## Si2H6* → SiH3SiH2* + H* on Ru(10-15) with 2.4 Me-amd per nm², 1.69 nm² cell, Me-amd: N,N'-dimethylacetamidinate
optB88-vdW//rev-vdW-DF2 results
remark: the same calculation in rev-vdW-DF2 missed its lab check on clean surfaces' barriers; any barrier to entering the layer is left out
TS energy vs. gas-phase reactant: -3.45 eV

## CH3OH(a) → CH3O(a) + H(a) on Rh(111) precovered with 1.3 hexafluoroacetylacetonato ligands/nm², 1.57 nm² cell, hfac: hexafluoroacetylacetonate
r²SCAN+rVV10//rev-vdW-DF2 results
remark: the same calculation in rev-vdW-DF2 missed its lab check on clean surfaces' barriers; the barrier may be too high, as the path starts above the reactants' lowest state; any barrier to entering the layer is left out; the slab's lower magnetic state isn't used
TS energy vs. gas-phase reactant: 0.01 eV

## the reaction Ir(EtCp)(CO)2* → Ir(CO)2* + (EtCp)* on Ir(111) precovered with 5.6 CO per nm², 1.61 nm² cell
r²SCAN+rVV10//rev-vdW-DF2 results
remark: the same calculation in rev-vdW-DF2 missed its lab check on clean surfaces' barriers; any barrier to entering the layer is left out
TS energy vs. gas-phase reactant: -3.01 eV

## (hexafluoroacetylacetonato)(1,5-cyclooctadiene) Cu H-loss step Cu(hfac)(cod)* → Cu(cyclo[CCH2CH2CHCHCH2CH2CH])(hfac)* + H* on Al-terminated θ-CuAl2(001) precovered with 3.8 CH3 per nm², 1.83 nm² cell, cod: 1,5-cyclooctadiene, hfac: hexafluoroacetylacetonate
optB88-vdW//rev-vdW-DF2 results
remark: the same calculation in rev-vdW-DF2 missed its lab check on clean surfaces' barriers; the surface itself rearranges; the search may have missed a lower arrangement of the layer; the barrier may be too low, as DFT didn't follow the whole path
TS energy vs. gas-phase reactant: -2.42 eV

## the reaction Mo((CH3)3CN)2Cl2* → Mo((CH3)3CN)2Cl* + Cl* on Mo(110) precovered with 11.4 Si per nm², 1.75 nm² cell
rev-vdW-DF2 results
remark: this method missed its lab check on clean surfaces' barriers; the surface itself rearranges
TS energy vs. gas-phase reactant: -2.23 eV

## the reaction SiH3Cl* → SiH2Cl* + H* on Ni/Si-terminated NiSi(111) precovered with 7.8 Ni per nm², 1.16 nm² cell
rev-vdW-DF2 results
remark: this method missed its lab check on clean surfaces' barriers; the saddle is mainly another motion than the bond's breaking
TS energy vs. gas-phase reactant: -1.50 eV

## WCl5* dissociation to WCl4* + Cl* on the (112) face of Si-terminated tetragonal WSi2 carrying 3.2 N(CH3)2 per nm², 1.24 nm² cell
RPBE//rev-vdW-DF2 results
remark: only an estimate, as no saddle converged
TS energy vs. gas-phase reactant: 0.93 eV
difference in gas-referenced transition-state energy between the covered and clean surfaces (covered − clean): 2.28 eV

## SiH3Cl(a) → SiH3(a) + Cl(a) on Si-terminated NbSi2(10-12) predosed to a coverage of 16.3 F atoms/nm², 1.53 nm² cell
r²SCAN+rVV10//rev-vdW-DF2 results
remark: the same calculation in rev-vdW-DF2 missed its lab check on clean surfaces' barriers; the layer has a lower arrangement that the search missed; the barrier may be too high, as the path starts above the reactants' lowest state; the saddle has no imaginary mode on a rigid slab; the surface itself rearranges; the layer rearranges into a higher form than its reference, and a lower one may exist; may include a further rebuilding of the surface
TS energy vs. gas-phase reactant: 3.15 eV

## Cl elimination from adsorbed SiHCl3 to adsorbed SiHCl2 on Si-terminated TaSi2(10-12) already carrying 7.9 Cl/nm², 1.53 nm² cell
RPBE//rev-vdW-DF2 results
remark: the layer has a lower arrangement that the search missed; the surface itself rearranges; counts from the reactant's rearranged layer; the top may be too high, as its layer is in a higher form than the reactant's; may include a further rebuilding of the surface
TS energy vs. gas-phase reactant: 3.12 eV

## elementary step Ni(CH2CHCH2)2* → Ni(CH2CHCH2)(CH2CHCH)* + H* on NiAl(110) (Al/Ni termination, Ni precoverage 22.4 nm⁻²), 0.94 nm² cell
optB88-vdW//rev-vdW-DF2 results
remark: the same calculation in rev-vdW-DF2 missed its lab check on clean surfaces' barriers; the surface itself rearranges
TS energy vs. gas-phase reactant: -2.49 eV

## the reaction SiCl3OH* → SiCl3* + OH* on Si-terminated Mo3Si(110) precovered with 11.8 O per nm², 1.35 nm² cell
optB88-vdW//rev-vdW-DF2 results
remark: the same calculation in rev-vdW-DF2 missed its lab check on clean surfaces' barriers; the layer has a lower arrangement that the search missed; the surface itself rearranges; only an estimate, as no saddle converged
TS energy vs. gas-phase reactant: 0.83 eV
difference in gas-referenced transition-state energy between the covered and clean surfaces (covered − clean): 1.21 eV

## reaction Si2Cl6* → 2 SiCl3* on Si-terminated CoSi2(111) precovered with 8.1 Cl per nm², 1.12 nm² cell
rev-vdW-DF2 results
remark: this method missed its lab check on clean surfaces' barriers; the barrier may be too high, as the path starts above the reactants' lowest state; the layer rearranges into a higher form than its reference, and a lower one may exist; only an estimate, as no saddle converged; further bonds break past the saddle
TS energy vs. gas-phase reactant: 5.36 eV

## the reaction TiCpCl3* → Ti(cyclo[CCHCHCHCH])Cl3* + H* on Al-terminated γ-TiAl(110) precovered with 17.5 Al per nm², 1.37 nm² cell
RPBE//rev-vdW-DF2 results
remark: the barrier may be too low, as DFT didn't follow the whole path; the saddle is mainly another motion than the bond's breaking
TS energy vs. gas-phase reactant: 1.29 eV

## elementary step Si3H8* → SiH3SiH2SiH2* + H* on RuSi(110) (CsCl structure, Ru/Si termination) precovered with 7.2 Cl nm⁻², 0.97 nm² cell
rev-vdW-DF2 results
remark: this method missed its lab check on clean surfaces' barriers; the barrier may be too high, as the path starts above the reactants' lowest state; the saddle has no imaginary mode on a rigid slab; the surface itself rearranges; the layer rearranges into a higher form than its reference, and a lower one may exist; any barrier to entering the layer is left out; the saddle is mainly another motion than the bond's breaking
TS energy vs. gas-phase reactant: -1.13 eV

## the reaction SiH2Cl2* → SiH2Cl* + Cl* on Co/Si-terminated CoSi(100) precovered with 3.2 Me-amd per nm², 1.56 nm² cell, Me-amd: N,N'-dimethylacetamidinate
optB88-vdW//rev-vdW-DF2 results
remark: the same calculation in rev-vdW-DF2 missed its lab check on clean surfaces' barriers; the layer has a lower arrangement that the search missed; any barrier to entering the layer is left out
TS energy vs. gas-phase reactant: -0.13 eV

## reaction Ti(N(CH3)2)3(Cp)* → Ti(N(CH3)2)2(Cp)* + N(CH3)2* on Si-terminated C54-TiSi2(111) precovered with 8.8 Cl per nm², 1.82 nm² cell
RPBE//rev-vdW-DF2 results
remark: the surface itself rearranges; counts from the reactant's rearranged layer; the top may be too high, as its layer is in a higher form than the reactant's; may include a further rebuilding of the surface; any barrier to entering the layer is left out
TS energy vs. gas-phase reactant: 2.87 eV